Calculated properties

compound & space group & case & functional & remark & interatomic distance d_N–Mo from the defect N, averaged over 3 adjacent Mo atoms [Å] \\
\hline
2H-MoS₂ & P6₃/mmc, No. 194 & nitrogen–vacancy defect pair (N_S–V_S), 2H structure, cell fixed at measured values, net charge +1, local symmetry C_3v & PBEsol & the structure may be metastable in r2SCAN & 1.933 \\